amorphous InGaZnO4 (cooled at 3 K/ps), O atom (of a hydroxyl; neighbours Ga at 1.87 Å (which has 4 O), Zn at 2.00 Å (4 O); H at 0.989 Å; 0.99 Å from the defect) at interstitial H (charge +1; as a hydroxyl; nearest metals Ga at 2.3 Å, Zn at 2.4 Å, Zn at 2.5 Å, Ga at 2.6 Å and Zn at 3.2 Å) | DFT (r2SCAN) (remark: not checked against measurements; a learned potential made the glass; without the cell's charged background, about 0.2 eV higher per unit of positive charge; with the core hole its sign may differ) | O 1s binding energy shift in the initial-state approximation, relative to the O mean in the pristine film 0.78 eV | defect-induced initial-state shift in the O 1s binding energy of the same atom 0.49 eV
gaseous Ti(NEtMe)2⁻, doublet, anion of: bis(ethylmethylamido)titanium | ωB97X-D3(BJ) | Hirshfeld atomic charge of Ti -0.15 e | Hirshfeld charge on each ethylmethylamido ligand -0.42 e | Hirshfeld spin density on Ti 1.08 | Hirshfeld spin population on each ethylmethylamido ligand -0.04
rhombohedral YOF [R-3m], interstitial Ru | DD-RSH-CAM (remark: a lower state may be missing; less sure for a partly filled d or f shell; an unsure finite-size correction; the carriers may be the host's own; a charge may not be stable; the host's gap may be too wide; this method missed its lab check) | (5+/4+) level relative to the valence band maximum 1.44 eV | (5+/4+) level's depth below the conduction band minimum 7.08 eV
adlayer of acac on Si-terminated IrSi(011) (axes b < a < c), 1.57 nm² cell, acac: acetylacetonate | RPBE//rev-vdW-DF2 (remark: not checked against measurements) | integral formation energy per adsorbate at 0.6 nm⁻² coverage, vs. CH4(g), H2O(g) and H2(g) 5.89 eV | integral formation energy per adsorbate at 1.3 nm⁻² coverage, vs. CH4(g), H2O(g) and H2(g) 5.86 eV | integral formation energy per adsorbate at 1.9 nm⁻² coverage, vs. CH4(g), H2O(g) and H2(g) 5.71 eV | integral formation energy per adsorbate at 2.5 nm⁻² coverage, vs. CH4(g), H2O(g) and H2(g) 5.66 eV | integral formation energy per adsorbate at 3.2 nm⁻² coverage, vs. CH4(g), H2O(g) and H2(g) 6.21 eV | integral formation energy per adsorbate at 5.1 nm⁻² coverage, vs. CH4(g), H2O(g) and H2(g) 7.00 eV
BuPO3H2 adsorbed on bare Mo(110), coverage 0.65 per nm², intact | r2SCAN+rVV10 | shortest O(adsorbate)-Mo(surface) bond length 2.25 Å | largest Δr(P–O) upon adsorption 0.061 Å | largest Δr(O–H) upon adsorption 0.036 Å | largest Δr(P–C) upon adsorption -0.013 Å
one platinum atom on an unsupported, defect-free monolayer of 1T-HfS2 | RPBE on r2SCAN+rVV10 geometries (remark: the same calculation in r2SCAN+rVV10 missed its lab check) | Eb at the lowest-energy site, relative to the free atom (positive = bound) 3.59 eV
freestanding (011)-oriented HfO2 thin film 8 cation layers thick, cut from the ferroelectric orthorhombic Pca2_1 phase, P ∥ c, 1 × (O → 2 Cl) per face, 37 Å² cell | r2SCAN+rVV10 (remark: not checked against measurements; includes the effect of the field from its faces' net charge; it may have no barrier to the lower form; only metastable) | surface excess stress per side of the slab, parallel to the 5.22 Å cell axis (negative if compressive) -1.10 N/m | excess stress per surface transverse to the 5.22 Å cell edge (positive values tensile) -0.24 N/m | abs. excess shear stress (per face, along the 5.22 Å cell axis) 0.51 N/m
amorphous SiO2 with 4.1 F/nm², ligand transfer F* + SiHCl(CH3)2 → Cl* + SiHF(CH3)2, which hands Cl to a top Si atom (originally bonded to 3 O and 1 F), 1.45 nm^2 surface supercell | transition-state theory on rev-vdW-DF2//r2SCAN+rVV10 (remark: r2SCAN+rVV10 missed its lab check on barriers; one patch of a glass that a learned potential made) | log10 of the rate per empty site in s⁻¹ for gas-phase reactant at 1 Torr crossing the barrier at 150 °C -16.4 | log10 of the rate per empty site in s⁻¹ for gas-phase reactant at 1 Torr crossing the barrier at 250 °C -13.2 | log10 of the rate per empty site in s⁻¹ for gas-phase reactant at 1 Torr crossing the barrier at 350 °C -11.0 | base-10 logarithm of the forward rate constant in s⁻¹ at 150 °C, with the adsorbed state as the initial state -8.4 | base-10 logarithm of the forward rate constant in s⁻¹ at 250 °C, with the adsorbed state as the initial state -4.6 | base-10 logarithm of the forward rate constant in s⁻¹ at 350 °C, with the adsorbed state as the initial state -1.9
otherwise H-covered GaN(0001), reaction H2(g) + C2H5* → H* + C2H6(g) (exchange with a surface group; the molecule's H atom bonds to the surface group's C atom, and the rest of the molecule stays on the surface) at a surface Ga atom, H on three top atoms in four, a neighbouring Ga bears H, 1.05 nm² cell | transition-state theory on r2SCAN+rVV10 (remark: not checked against measurements) | base-10 logarithm of the per-site rate (s⁻¹, per free site) of barrier crossing from the gas at 1 Torr and 700 °C -0.6 | base-10 logarithm of the per-site rate (s⁻¹, per free site) of barrier crossing from the gas at 1 Torr and 900 °C 0.2 | base-10 logarithm of the per-site rate (s⁻¹, per free site) of barrier crossing from the gas at 1 Torr and 1100 °C 0.7
Pt (platinum) [Fm-3m, #225], free-standing (100) slab, 1.18 nm thick,, 6 ML, T = 300 K, I ∥ [011] | DFT (PBEsol) (remark: not checked against measurements) | Sharvin conductance per width GSh/W at a Fermi-level offset of -0.2 eV 27.5 G₀/nm | Sharvin conductance per width GSh/W at a Fermi-level offset of -0.1 eV 26.3 G₀/nm | Sharvin conductance per width GSh/W at a Fermi-level offset of +0.1 eV 21.6 G₀/nm | Sharvin conductance per width GSh/W at a Fermi-level offset of +0.2 eV 20.1 G₀/nm
reaction [Cu(CH2N5)(H2O)] + CH2N5⁻ ⇌ [Cu(CH2N5)2]⁻ + H2O in aqueous solution, ligand, in any protonation state: 5-aminotetrazolate | PBE0-D3(BJ)/SMD//B3LYP-D4 with 12 explicit outer waters (remark: the same calculation in ωB97M-V/SMD missed its lab check; the method's mean absolute error on like measurements is 2.2 log units) | log10 of the association constant at 25 °C 6.7
O on N's site in a stack of amorphous Ta2O5 between TiN(001) electrodes with 5.2 more O per nm², in the electrode's outer plane at interface 1, at a site bonded to 5 Ti, 8.6×10¹³ per cm² | DFT (PBEsol) (remark: one site in one model; only its sign was checked against measurements) | Δφbn (positive if EWF rises) -0.02 eV
Si(110) with one chemisorbed hydrogen atom on every atop site, recoil ejection of SiH from the surface, whole SiH group kicked along the outward surface normal, 3 Si–Si bonds to the surface, group's Si atom 1.22 Å below the topmost atom, 1.25 nm² cell, 0 K | HSE06 on r2SCAN geometries (remark: the same calculation in r2SCAN missed its lab check on differences between elements' cohesive energies) | energy to remove a neutral SiH fragment to infinity without any relaxation 7.37 eV
atomic H adsorbed on Ru(0001) precovered with 1.3 dmpd per nm², 1.59 nm² cell, dmpd: 2,4-dimethylpentadienyl | rev-vdW-DF2 (remark: this method missed its lab check on clean surfaces; the clean surface's cell may differ in width) | change in E_ads with respect to the pristine surface (positive = less strongly bound) 0.05 eV
interstitial B at the (211) twin boundary in C11b WSi2, one impurity atom per 0.85 nm² | DFT (r2SCAN) (remark: not checked against measurements) | E_seg,min (bulk interstitial reference in WSi2, negative = bound) -2.11 eV
oxygen vacancy near the a-Al2O3/a-In3GaZn2O8 interface, interface 1, depth 1.2 Å into a-Al2O3, 3 aluminum neighbors | hybrid DFT (HSE06) (remark: one site in one model; one charge is only metastable; not converged with the cell's size; a lower structure may be missing; this method missed its lab check) | Fermi level above the amorphous In3GaZn2O8 VBM at which charge states +2 and +1 have equal formation energy 5.49 eV | E_CBM(a-In3GaZn2O8) − ε(+2/+1) -3.22 eV | Fermi level above the amorphous Al2O3 VBM at which charge states +2 and +1 have equal formation energy 5.37 eV | E_CBM(a-Al2O3) − ε(+2/+1) 0.06 eV | Fermi level above the amorphous In3GaZn2O8 VBM at which charge states +2 and 0 have equal formation energy 4.18 eV | E_CBM(a-In3GaZn2O8) − ε(+2/0) -1.91 eV
vacancy-compensated Y-doped Pca2₁ HfO2, Y on 12.5% of cation sites and vacancies on 3.12% of O sites, (111) thin film under 0% biaxial strain, one quasirandom Hf28Y4O62 supercell | HSE06 on r2SCAN+rVV10 geometries (remark: not checked against measurements) | calculated bandgap energy (counting any defect levels) 5.42 eV
Si dangling bond (backed by two N and one O) with added Cl near the interface of Si4O5N2 on Si(001), z = 4.1 Å into amorphous Si4O5N2, with z = 0 at interface 1 | HISS (remark: one site in one model; shallow levels aren't counted; a lower structure may be missing) | most stable charge state over the full Si bandgap 0.00 e
the gas-phase reaction TiMe3 → TiMe2 + Me | a collision-limit estimate on CCSD(T)//PBE0-D3(BJ) (remark: not checked against measurements) | common logarithm of an upper bound on the high-pressure-limit rate constant in s⁻¹ at 200 °C -13.0 | common logarithm of an upper bound on the high-pressure-limit rate constant in s⁻¹ at 300 °C -7.7 | common logarithm of an upper bound on the high-pressure-limit rate constant in s⁻¹ at 400 °C -3.9
cubic diamond (carbon), boron substitutional, charge-neutral paramagnetic centers with 1 unpaired electron, N_def = 1×10^20 cm^-3 | HSE06 (partly with r2SCAN force constants) + T-matrix and Boltzmann transport (remark: the same calculation in r2SCAN missed its lab check; leaves out scattering by the defect's spin or reorientation; the change in the bonds probably reaches beyond the atoms calculated; rough, as its electronic state depends on the k-points; the force constants are rough) | average rate of phonon scattering by defects at 4 THz from bond-stiffness changes alone 0.18 ns⁻¹ | average rate of phonon scattering by defects at 6 THz from bond-stiffness changes alone 0.81 ns⁻¹ | average rate of phonon scattering by defects at 8 THz from bond-stiffness changes alone 2.4 ns⁻¹ | average rate of phonon scattering by defects at 12 THz from bond-stiffness changes alone 11 ns⁻¹ | average rate of phonon scattering by defects at 16 THz from bond-stiffness changes alone 56 ns⁻¹ | average rate of phonon scattering by defects at 24 THz from bond-stiffness changes alone 57 ns⁻¹
loss of one H atom from adsorbed CH3CCH3 to the W(110) surface, leaving CH3CCH2* and H* | optB88-vdW//rev-vdW-DF2 (remark: not checked against measurements) | reaction energy with each species adsorbed separately -1.15 eV
La/Nb co-substituted ZrO2 (monoclinic, P21/c) with cation fractions of 3.12% and 3.12%, respectively, fully relaxed, single Zr30LaNbO64 SQS | r2SCAN+rVV10 | effective coordination number (ECN) of La 6.7 | average length of bonds to La 2.355 Å | effective coordination number (ECN) of Zr 6.7 | average length of bonds to Zr 2.144 Å | effective coordination number (ECN) of Nb 6.4 | average length of bonds to Nb 2.046 Å
cuprite (cuprous oxide), defect pair of chlorine replacing oxygen and hydrogen at an interstitial site, minimum-energy configuration at every charge state | hybrid DFT (HSE06) (remark: the supercell may bias an open shell's anisotropy; it may have changed its form; not checked against measurements) | formation energy relative to the unstrained crystal at +2% biaxial strain in the (001) plane, most stable orientation, defect charge -1, Fermi energy at the valence band edge -146 meV
gaseous P(CF3)2, name: bis(trifluoromethyl)phosphorus | binary-encounter-Bethe (BEB) theory on Hartree-Fock orbitals with an ωB97M-V threshold (remark: not checked against measurements) | peak total electron-impact ionisation cross-section 10.7 Å² | peak position of the electron-impact ionization cross section 113 eV
gas-phase dissociative electron attachment e⁻ + TaMe → Ta + CH3⁻ | ωB97M-V//ωB97X-D3(BJ) (remark: not checked against measurements; an atom's spin-orbit lowering may be too small) | reaction threshold energy from thermochemistry at 0 K 2.42 eV
gaseous RhH(PF3)4 | PBE0-D3(BJ) | Rh-L bond length (L bound through H) 1.593 Å | min. d(Rh-P) (central atom–ligand) 2.211 Å | longest Rh–P coordination distance at the Rh center 2.226 Å | IAO atomic charge at the Rh centre 0.00 e | q(Rh) of the central atom from Bader analysis -0.19 e
the reaction CpH* → (Cp)* + H* on Hf/N-terminated HfN(100) | rev-vdW-DF2 (remark: the program warned about an electronic state) | dTS(C-H), breaking bond 1.68 Å | ν_imag of the transition state (magnitude, slab frozen) 865 cm-1 | q_Bader(ads) at the TS -1.18 e | ZPE correction to Ea,fwd -0.14 eV
NH3 adlayer on the Co/Si-terminated CoSi2(110) surface, cell cross-section 1.21 nm^2 | rev-vdW-DF2 (remark: not checked against measurements; at best metastable in rev-vdW-DF2; a forced packing, past saturation; the program warned about an electronic state) | average E_ads at 7.4 adsorbates/nm², negative for exothermic adsorption -0.21 eV
Ta-substituted 2H-WSe2 (P63/mmc, 12.5% of the W sublattice, 2.0×10²¹ dopants/cm³), periodically doped bulk layered solid, neutral dopants, cell held at the pristine r2SCAN+rVV10 size and shape, no spin-orbit interaction | r2SCAN on r2SCAN+rVV10 geometries (remark: not checked against measurements) | E(lowest split CBM level, doped) − E_CBM(undoped) 0.078 eV | spectral weight of the lowest CBM-derived level 79 % | doping-induced shift of the second-lowest level of the split conduction band edge 0.190 eV | spectral weight of the first excited sublevel of the split conduction band minimum (CBM) 15 %
CH2(a) → CH(a) + H(a) on the Al-terminated (110) face of Al3Ta | RPBE//rev-vdW-DF2 (remark: not checked against measurements) | reaction energy with each species adsorbed separately 0.80 eV
N vacancy near the SiO2/polar-GaN interfaces, 1.3 Å into GaN from interface 1, Ga-face GaN (0001) / SiO2, 4-fold Ga coordination | DFT (r2SCAN) (remark: one site in one model; one charge is only metastable; the same calculation in HSE06 missed its lab check) | -2/-3 trap level above the GaN valence band edge 3.56 eV
unmodified copper (111), ordered monolayer of the alcohol C4H10O (R-OH → RO* + ½ H2, R = butyl), grafting density 3.64 molecules/nm², 1 per simulation cell | rev-vdW-DF2 (remark: this kind of calculation missed its lab check) | monolayer thickness (top atom of the uncoated surface to top atom of the molecules, excluding H) 5.0 Å